{"formula": "reaction IrF6(g) + SiH3N(CH3)2(g) → Ir(N(CH3)2)F5(g) + SiH3F(g) (ligand exchange)", "xc": "transition-state theory with Eckart tunneling on ωB97M-V//ωB97X-D3(BJ)", "remark": "not checked against measurements; in ωB97M-V at 300 °C it's limited by collisions, so only an upper bound; needs a change of spin, so may be far slower; overstated, as the saddle lies below the reactants; strong spin-orbit coupling is left out", "log₁₀ k_∞(100 °C) on the quartet PES (k_∞ in cm³ molecule⁻¹ s⁻¹)": -9.5, "log₁₀ k_∞(200 °C) on the quartet PES (k_∞ in cm³ molecule⁻¹ s⁻¹)": -9.5, "log₁₀ k_∞(300 °C) on the quartet PES (k_∞ in cm³ molecule⁻¹ s⁻¹)": -9.5, "log₁₀ k_∞(400 °C) on the quartet PES (k_∞ in cm³ molecule⁻¹ s⁻¹)": -9.4}
{"formula": "1,3-dimethylimidazol-2-ylidene adsorbed on Ru(0001), with a full layer of H in fcc hollows", "case": "0.99 intact molecules per nm²", "xc": "r2SCAN+rVV10", "remark": "not checked against measurements; at best metastable, as a reacted form is lower in r2SCAN+rVV10", "ΔE_ads (negative means binding) [eV]": -1.19}
{"formula": "SiMe3(NEt2) adsorbed on bare θ-TaN(0001), ending in Ta", "case": "coverage 1.12 per nm², reacted: split into SiC6H16N (on Ta), CH2 (on Ta) and H (on Ta), 1 Si-C and 1 C-H bonds opened", "xc": "rev-vdW-DF2", "remark": "the same calculation in r2SCAN+rVV10 missed its lab check; the surface is metastable, as it has a lower form; other products may be lower", "adsorption energy of the reacted state relative to the gas-phase molecule (negative if exothermic) [eV]": -3.72}
{"formula": "beta-Si3N4", "sg": "P6_3/m", "case": "N monovacancy, lowest-energy configuration for each charge state", "xc": "HSE", "remark": "the supercell may bias an open shell's anisotropy; its two charges lie on unlike sites or axes; a charge isn't stable at this strain; not checked against measurements", "CTL (0/-1) referenced to the valence band edge, -2% in-plane biaxial strain on (001) [eV]": 2.598}